Computed values

revPBE run on C54 TiGe₂ (001) surface in Fddd, No. 70, slab thickness = 4.4 Å finished: work function φ = 3.72 eV
SevenNet-l3i5 (machine-learned potential) run on RuCoAl₂ in Fm-3m, No. 225, tin-on-aluminum substitution, 1-in-16 replacement finished: substitution energy E_sub = 1.88 eV
PBE run on B2 TiCo (110) surface, slab thickness = 4.2 Å finished: specific surface energy = 1.79 J/m2
PBE run on half-Heusler TaRuSb, tungsten-on-tantalum substitution, 1-in-8 replacement (remark: doubtful: the moment doesn't fit the electron count, so bands are partly filled on this k-mesh) finished: total spin magnetic moment of the cell = 0.778 Bohr magnetons, largest single-site spin moment (m_max) = 0.315 Bohr magnetons